Computed values

tetragonal C1 Co2 Mg1 Rh1 (P4/mmm, #123), point defect C_Co[0], 30-site supercell, all Δμ = 0 relative to the elemental phases / PET-OMat-S (machine-learned potential) / defect formation energy: 2.6 eV
AgAl7 (P4/mmm), neutral Ag-on-Al antisite (site 3 of 4), 32-atom cell, Al-rich / r²SCAN+SOC (remark: doubtful: it includes the strain energy of another functional's geometry) / defect formation energy: 0.1 eV
Ca3RhFeO6 (R-3c), neutral O vacancy, 44-atom cell, from the pure elements / DFT-HSE06 / defect formation energy: 3.6 eV
MnAl5 (P21/m), neutral Al interstitial, 36-atom cell, Al-rich / DFT-r2SCAN (remark: doubtful: the cells may be in different spin or electronic states, so their differences needn't come from the stated change) / defect formation energy: 1.3 eV
hexagonal Ir1 Rh1 Ta1 (P63/mmc, #194), point defect Ir_Ta[0], 36-site supercell, all Δμ = 0 relative to the elemental phases / DFT-PBEsol / defect formation energy: 2.8 eV
Cd5Hg2Se7 (P1), neutral Hg vacancy (site 1 of 2), 28-atom cell, from the pure elements / DFT-HSE06 (remark: doubtful: it includes the strain energy of another functional's geometry) / defect formation energy: 3.4 eV
LaNi4Cu (P-6m2), neutral La interstitial, 36-atom cell, from the pure elements / PET-OMat-S (machine-learned potential) / defect formation energy: 3.1 eV
Si7Ge2Sn5 (Cm), neutral Si vacancy (site 1 of 7), 42-atom cell, from the pure elements / PET-OMat-S (machine-learned potential) / defect formation energy: 1.3 eV
hexagonal Ca1 Cu2 Pt3 (P6/mmm, #191), point defect Ca_i[0], 36-site supercell, all Δμ = 0 relative to the elemental phases / DFT-r2SCAN (remark: doubtful) / defect formation energy: -0.1 eV
triclinic Al1 Sr3 Zn3 (P-1, #2), point defect V_Zn[0] (next to 2 Zn), 28-site supercell, all Δμ = 0 relative to the elemental phases / DFT-HSE06 (remark: doubtful: it includes the strain energy of another functional's geometry) / defect formation energy: 0.6 eV
rhombohedral Ag1 Ir2 Li1 O6 (R3, #146), point defect V_Li[0], 40-site supercell, all Δμ = 0 relative to the elemental phases / DFT-r2SCAN (remark: doubtful: it includes the strain energy of another functional's geometry) / defect formation energy: 4.0 eV
monoclinic Hg3 S8 Zn5 (Pm, #6), point defect V_S[0] (site 7 of 8), 32-site supercell, all Δμ = 0 relative to the elemental phases / DFT-PBEsol / defect formation energy: 2.3 eV
In2Ga4As5Sb (Pm), neutral As vacancy (site 4 of 5), 48-atom cell, from the pure elements / DFT-HSE06 (remark: doubtful: it includes the strain energy of another functional's geometry) / defect formation energy: 3.0 eV
orthorhombic Re1 S8 V1 W2 (Imm2, #44), point defect H_i[0], 24-site supercell, all Δμ = 0 relative to the elemental phases / DFT-HSE06 (remark: doubtful: it includes the strain energy of another functional's geometry) / defect formation energy: 1.4 eV
MgV2Ga4 (I4/mmm), neutral Ga vacancy, 28-atom cell, from the pure elements / r²SCAN+SOC / defect formation energy: 1.3 eV
rhombohedral Co6 Mo1 Ni3 Ti2 (R3m, #160), point defect Mo_Co[0] (next to 6 Co, 1 Mo, 2 Ni and 3 Ti), 36-site supercell, all Δμ = 0 relative to the elemental phases / DFT-HSE06 (remark: doubtful: it includes the strain energy of another functional's geometry) / defect formation energy: 1.0 eV
tetragonal Ga3 Mg1 Pt4 Sr2 (P-4m2, #115), point defect Pt_Ga[0] (8-fold site), 40-site supercell, all Δμ = 0 relative to the elemental phases / vdW-DF-cx (remark: doubtful: it includes the strain energy of another functional's geometry) / defect formation energy: 0.5 eV
ZrPtNi4 (F-43m), neutral Ni-on-Pt antisite, 24-atom cell, from the pure elements / MACE-MPA-0 (machine-learned potential) / defect formation energy: 1.1 eV
monoclinic Ga1 In2 P3 (Cm, #8), point defect V_Ga[0] (site 1 of 2), 36-site supercell, all Δμ = 0 relative to the elemental phases / r²SCAN+SOC (remark: doubtful: it includes the strain energy of another functional's geometry) / defect formation energy: 4.6 eV
tetragonal Ca1 Ge2 Mg1 Ni1 (I-4m2, #119), point defect Mg_Ni[0], 25-site supercell, all Δμ = 0 relative to the elemental phases / DFT-HSE06 (remark: doubtful: it includes the strain energy of another functional's geometry) / defect formation energy: -0.1 eV
tetragonal Al6 Co2 Ni3 Ru1 (I4mm, #107), point defect V_Al[0] (site 2 of 3), 24-site supercell, all Δμ = 0 relative to the elemental phases / DFT-PBEsol / defect formation energy: 2.9 eV
LuSi2TaO8 (I-4m2), neutral O vacancy (site 2 of 2), 36-atom cell, from the pure elements / SevenNet-l3i5 (machine-learned potential) / defect formation energy: 5.4 eV
hexagonal Rh2 Y1 Zn3 (P6/mmm, #191), point defect V_Rh[0], 36-site supercell, all Δμ = 0 relative to the elemental phases / r²SCAN+rVV10+SOC (remark: doubtful: it includes the strain energy of another functional's geometry) / defect formation energy: 1.6 eV
tetragonal Co2 Ge1 (P4/nmm, #129), point defect B_i[0], cobalt-rich, 24 atoms/cell / DFT-HSE06 (remark: doubtful: it includes the strain energy of another functional's geometry) / defect formation energy: 2.5 eV